We ran r²SCAN+rVV10 on the WFe2Ni(100) surface (#119) (5.4 Å film) and found that its magnetic moment per atom is 1.20 μ_B/atom.

When a Cl-on-O substitution in BaTaRhO6 (#149) (5.56% Cl) is calculated with DFT-PBEsol, the total magnetic moment per cell is 5 Bohr magnetons and the maximum local spin moment is 0.853 Bohr magnetons.

When a film, in (111) orientation, of Ir3Rh (about 9 Å thick, with Zr for the outermost Rh) is calculated with rev-vdW-DF2, the work function φ is 5.01 eV.

When In3Ga3N4As2 (Cm) is calculated with DFT (r2SCAN), the DOS near E_F (about ±0.4 eV) is 0.067 states/eV per atom.

We ran hybrid DFT (HSE06) on the Ba2Au2SnAs(11-20) surface (#187) (6.9 Å film) and found that its theoretical band gap E_g is 0.00 eV.

When a neutral Mo vacancy in TiMoAlC (#186) (32-atom cell) is calculated with LAK, the DOS near E_F (about ±0.4 eV) is 0.416 states/eV per atom.

We ran DFT (LDA) on ordered Hf1.5Ti0.5Pt3 (#38) and found that its DOS near E_F (about ±0.4 eV) is 0.541 states/eV per atom.

We ran hybrid DFT (HSE06) on Al substituting for Fe in FeCo2NiB4 (Pm) (1 in 4) and found that its substitution energy is 0.37 eV.

We ran WC on the MgLaCuGa2(100) surface (#119) (6.4 Å film) and found that its work function φ is 3.09 eV.

We ran optB88-vdW on the strontium dioxide(100) surface (#71) (18.9 Å film) and found that its theoretical band gap E_g is 1.88 eV.

We ran DFT (r2SCAN) on the Zn2ZrF8(001) surface (#12) (8.5 Å film) and found that its VBM depth below vacuum is 8.53 eV.

When the (100) surface of CaIr2GaSi (P4/nmm) (6.2 Å film) is calculated with DFT (r2SCAN), the average nearest-neighbour interatomic distance is 2.516 Å, the film thickness (nucleus to nucleus) is 4.262 Å and the shortest interatomic distance is 2.332 Å.

When the Y2Rh2Au(100) surface (#127) (7.1 Å film) is calculated with DFT (r2SCAN), the specific surface energy is 1.51 J m⁻².

We ran TM on Zr3TaS8 (#166) and found that its DOS near E_F (about ±0.4 eV) is 0.312 states/eV per atom.

We ran hybrid DFT (HSE06) on a neutral In-on-As antisite (site 3 of 5) in In4GaAs5 (Cm) (30-atom cell, from the pure elements) (remark: doubtful: it includes the strain energy of another functional's geometry) and found that its ΔE_f is 2.91 eV.

We ran hybrid DFT (HSE06) on a neutral P self-interstitial in MnCoP6 (#12) (32-atom cell) and found that its DOS near E_F (about ±0.4 eV) is 0.123 states/eV per atom, its spin polarization near E_F is -51.46 %, its total magnetic moment per cell is 4.985 Bohr magnetons and its maximum local spin moment is 2.954 Bohr magnetons.